Calculated properties

Q: What does r²SCAN+rVV10 give for Pca2₁ Hf0.5Zr0.5O2 with 6.25% Ge on the cation sites (Hf15Zr15Ge2O64 SQS supercell, one configuration, matched to the polar phase's (001) plane at 0% biaxial strain, own lowest-energy orientation)?
A: The mean atomic charge of Ge from Bader analysis is 2.52 e, the mean atomic charge of Hf from Bader analysis is 2.73 e, the mean atomic charge of Zr from Bader analysis is 2.69 e and the mean atomic charge of O from Bader analysis is -1.35 e.

Task: estimate the r²SCAN+rVV10 result for monoclinic (P21/c) ZrO2 with Ge on 6.25% of the cation sites (clamped to the polar phase's (001) plane at +2% biaxial strain, in its own lowest orientation, one quasi-random Zr30Ge2O64 cell).
Answer: mean atomic charge of Ge from Bader analysis 2.51 e, mean atomic charge of Zr from Bader analysis 2.68 e and mean atomic charge of O from Bader analysis -1.34 e